Simulation summary

An H atom (of a hydroxyl; nearest O at 0.965 and 2.56 Å; its O has In at 2.21 Å (which has 6 O), In at 2.22 Å (6 O), Ga at 2.23 Å (5 O)) at interstitial H (charge +1; as a hydroxyl; nearest metals Ga at 2.6 Å, In at 2.7 Å, In at 2.7 Å, Ga at 3.0 Å and Zn at 3.4 Å) in amorphous form of InGaZnO₄ was studied in HSE06 on r2SCAN geometries (remark: such values missed their lab check, which had only other elements; a learned potential made the glass; includes a lasting rearrangement of the glass), where its ²H quadrupolar coupling constant (C_Q) equals 0.308 MHz and its electric field gradient asymmetry parameter equals 0.03.